Simulation summary

When monoclinic (P21/c) ZrO2 with Lu on 6.25% of the cation sites and compensating vacancies on 1.56% of the O sites (clamped to the polar phase's (001) plane at -2% biaxial strain, in its own lowest orientation, one quasi-random Zr30Lu2O63 cell) is calculated with r2SCAN+rVV10, the mean net Bader charge of Lu is 2.19 e, the mean net Bader charge of Zr is 2.67 e and the mean net Bader charge of O is -1.34 e.
When polar orthorhombic (Pca21) ZrO2 with Lu on 12.5% of the cation sites and Nb on 12.5% of the cation sites (stress-free, one quasi-random Zr24Lu4Nb4O64 cell) is calculated with r2SCAN+rVV10, the mean net Bader charge of Lu is 2.22 e, the mean net Bader charge of Zr is 2.69 e, the mean net Bader charge of Nb is 2.88 e and the mean net Bader charge of O is -1.33 e.